Simulation summary

amorphous Al2O3 with 7.2 OH per nm², MoCl5 adsorbed on a full inhibitor layer of phenylphosphonic acid (bound by PhPO3H2 + OH* → PC6H6O3* + H2O; 3.6 per nm²), 1.11 nm² cell
functional: r²SCAN+rVV10
remark: one patch of a glass that a learned potential made; the slab has a lower form
minimum Cl(molecule)–H(inhibitor) distance: 2.74 angstrom
h(Mo) of the precursor above the uppermost heavy atom of the unperturbed layer: 1.2 angstrom
total Bader charge of the adsorbed molecule: -0.07 e

disordered RuO2 on Ru(0001) with an OH density of 3.8 nm⁻² (ruthenium native-oxide model), MoCl5 adsorbed on a full inhibitor layer of aniline (bound by aniline + OH* → C6H6N* + H2O; 3.8 per nm²), less one molecule per cell,, 1.57 nm² surface unit cell
functional: r²SCAN+rVV10
remark: one patch of a glass that a learned potential made
minimum Cl(molecule)–H(inhibitor) distance: 2.26 angstrom
minimum interatomic distance between Cl of the adsorbed molecule and Ru of the substrate surface: 2.56 angstrom
h(Mo) of the precursor above the uppermost heavy atom of the unperturbed layer: -2.1 angstrom
total Bader charge of the adsorbed molecule: -0.65 e

clean tungsten (110) surface, MoCl5 adsorbed on a full inhibitor layer of 1-octanethiol (bound by OctSH → C8H17S* + ½ H2; 6.1 per nm²), less one molecule per cell,, 1.48 nm² surface unit cell
functional: r²SCAN+rVV10
remark: it binds more strongly between the inhibitors; the adsorbed precursor is ionized, so this holds only at about one per cell
minimum Cl(molecule)–H(inhibitor) distance: 2.78 angstrom
h(Mo) of the precursor above the uppermost heavy atom of the unperturbed layer: 2.0 angstrom
total Bader charge of the adsorbed molecule: -0.50 e

clean platinum (111) surface, MoCl5 adsorbed on a full inhibitor layer of butanal (bound by butanal → C4H7O* + ½ H2; 5.4 per nm²), 1.67 nm² surface unit cell
functional: r²SCAN+rVV10
remark: the adsorbed precursor is ionized, so this holds only at about one per cell; the reference layer relaxed to a lower form
minimum Cl(molecule)–H(inhibitor) distance: 2.83 angstrom
h(Mo) of the precursor above the uppermost heavy atom of the unperturbed layer: 2.6 angstrom
total Bader charge of the adsorbed molecule: -0.49 e